DFT results

Task: estimate the HSEsol result for Ag2FeSnS4 in Fmm2 ((001) biaxial strain, ε = +1%).
Answer: net moment 0.0 μB/atom

Q: What does LAK give for MoCu3S4 in P-43m (lattice fixed to that of MoCu3Se4)?
A: The net moment is 0.1 μB/atom.

Q: What does MS-B86bl give for Mo3VS8 in P-6m2 (under biaxial strain of +1.5% in the (0001) plane, other dimensions fixed)?
A: The net moment is 0.1 μB/atom.

Q: What does HSE06 give for CoPd2 in C2/m (FM state)?
A: The net moment is 0.9 μB/atom.